First-principles data

Calculations on a Ga-vacancy complex ($\mathrm{Ga_{Ge}}$–$\mathrm{V_{Ge}}$) in germanium-I (at the measured lattice, charge 0, spin 1/2, about Cs symmetry) with DD-PBE0 on HSE06 geometries (remark: sensitive to the k-mesh) yield a net spin on all the Ga atoms of 0.00 electrons and a net spin on all the Ge atoms of 1.00 electrons.